DFT results

| formula | symmetry | method | result |
|---|---|---|---|
| Au1 Rh1 Ta1 | Imm2, #44 | DFT (r2SCAN) | mean net atomic charge of Ta from Bader analysis 1.58 e; mean net atomic charge of Rh from Bader analysis -0.72 e; mean net atomic charge of Au from Bader analysis -0.86 e |
| Al4 Cu1 Ga1 | I4_1/amd, #141 | DFT (r2SCAN) | mean net atomic charge of Cu from Bader analysis -3.08 e; mean net atomic charge of Ga from Bader analysis -2.53 e; mean net atomic charge of Al from Bader analysis 1.40 e |
| Ag1 H6 Ir1 Na2 | P-3m1, #164 | DFT (r2SCAN) | mean net atomic charge of Na from Bader analysis 0.86 e; mean net atomic charge of Ir from Bader analysis 0.00 e; mean net atomic charge of Ag from Bader analysis 0.24 e; mean net atomic charge of H from Bader analysis -0.33 e |
| silver hexafluoroantimonate (AgSbF6) | P-31c, #163 | DFT (r2SCAN) | mean net atomic charge of Ag from Bader analysis 0.88 e; mean net atomic charge of Sb from Bader analysis 3.39 e; mean net atomic charge of F from Bader analysis -0.71 e |
| Nb2VFe3 | P63/mmc | DFT (r2SCAN) | mean net atomic charge of Nb from Bader analysis 0.69 e; mean net atomic charge of V from Bader analysis 0.45 e; mean net atomic charge of Fe from Bader analysis -0.61 e |
| GaSnF4 | C2/m | DFT (r2SCAN) | mean net atomic charge of Ga from Bader analysis 1.51 e; mean net atomic charge of Sn from Bader analysis 1.65 e; mean net atomic charge of F from Bader analysis -0.79 e |
| Fe7 Ta2 | Fmmm, #69 | DFT (r2SCAN) | mean net atomic charge of Ta from Bader analysis 1.02 e; mean net atomic charge of Fe from Bader analysis -0.29 e |
| H2 I1 Pr1 | R-3m, #166 | r2SCAN+rVV10 | mean net atomic charge of Pr from Bader analysis 1.87 e; mean net atomic charge of H from Bader analysis -0.64 e; mean net atomic charge of I from Bader analysis -0.60 e |
| Ba1 Mg1 Sn1 Sr1 | F-43m, #216 | DFT (r2SCAN) | mean net atomic charge of Ba from Bader analysis 1.04 e; mean net atomic charge of Sr from Bader analysis 1.27 e; mean net atomic charge of Mg from Bader analysis -0.36 e; mean net atomic charge of Sn from Bader analysis -1.95 e |
| Sr2C2At | C2/c | r2SCAN+rVV10 | mean net atomic charge of Sr from Bader analysis 1.43 e; mean net atomic charge of C from Bader analysis -1.01 e; mean net atomic charge of At from Bader analysis -0.85 e |
| scandium(III) sulfide (Sc2S3) | R-3, #148 | DFT (r2SCAN) | mean net atomic charge of Sc from Bader analysis 1.88 e; mean net atomic charge of S from Bader analysis -1.26 e |
| Co2 Ni3 Te8 | C2/m, #12 | DFT (r2SCAN) | mean net atomic charge of Ni from Bader analysis 0.13 e; mean net atomic charge of Co from Bader analysis 0.18 e; mean net atomic charge of Te from Bader analysis -0.09 e |
| Eu3SiO6 | Cmc21 | DFT (r2SCAN) | mean net atomic charge of Eu from Bader analysis 1.94 e; mean net atomic charge of Si from Bader analysis 3.29 e; mean net atomic charge of O from Bader analysis -1.52 e |
| Ba1 Co1 Cu2 Se4 | Ama2, #40 | DFT (r2SCAN) | mean net atomic charge of Ba from Bader analysis 1.48 e; mean net atomic charge of Cu from Bader analysis 0.44 e; mean net atomic charge of Co from Bader analysis 0.72 e; mean net atomic charge of Se from Bader analysis -0.77 e |
| Ba2 Bi4 Pt1 Rh1 | Amm2, #38 | r2SCAN+rVV10 | mean net atomic charge of Ba from Bader analysis 1.28 e; mean net atomic charge of Rh from Bader analysis -0.74 e; mean net atomic charge of Pt from Bader analysis -1.03 e; mean net atomic charge of Bi from Bader analysis -0.20 e |
| O9 Sr3 W2 | R-3c, #167 | DFT (r2SCAN) | mean net atomic charge of Sr from Bader analysis 1.68 e; mean net atomic charge of W from Bader analysis 3.02 e; mean net atomic charge of O from Bader analysis -1.23 e |
| Ti4CrRu3 | P4/mmm | DFT (r2SCAN) | mean net atomic charge of Ti from Bader analysis 1.32 e; mean net atomic charge of Cr from Bader analysis -0.78 e; mean net atomic charge of Ru from Bader analysis -1.50 e |
| Pd1 S4 Ti2 | C2/m, #12 | DFT (r2SCAN) | mean net atomic charge of Pd from Bader analysis 0.38 e; mean net atomic charge of Ti from Bader analysis 1.76 e; mean net atomic charge of S from Bader analysis -0.98 e |
| Ca2Rh3Sb | R-3m | DFT (r2SCAN) | mean net atomic charge of Ca from Bader analysis 1.34 e; mean net atomic charge of Rh from Bader analysis -0.85 e; mean net atomic charge of Sb from Bader analysis -0.13 e |
| Al2 Ni3 Y1 | P6/mmm, #191 | DFT (r2SCAN) | mean net atomic charge of Y from Bader analysis 1.69 e; mean net atomic charge of Ni from Bader analysis -1.59 e; mean net atomic charge of Al from Bader analysis 1.54 e |
| Au1 Cu1 Nb2 S4 | P-3m1, #164 | DFT (r2SCAN) | mean net atomic charge of Cu from Bader analysis 0.41 e; mean net atomic charge of Au from Bader analysis 0.17 e; mean net atomic charge of Nb from Bader analysis 1.53 e; mean net atomic charge of S from Bader analysis -0.91 e |
| V2W7 | P-3m1 | DFT (r2SCAN) | mean net atomic charge of V from Bader analysis 0.88 e; mean net atomic charge of W from Bader analysis -0.25 e |
| CsTlWCl6 | P312 | r2SCAN+U+rVV10 | mean net atomic charge of Cs from Bader analysis 0.90 e; mean net atomic charge of Tl from Bader analysis 0.77 e; mean net atomic charge of W from Bader analysis 2.15 e; mean net atomic charge of Cl from Bader analysis -0.64 e |
| S1 Te1 Ti1 | P3m1, #156 | r2SCAN+rVV10 | mean net atomic charge of Ti from Bader analysis 1.65 e; mean net atomic charge of Te from Bader analysis -0.60 e; mean net atomic charge of S from Bader analysis -1.04 e |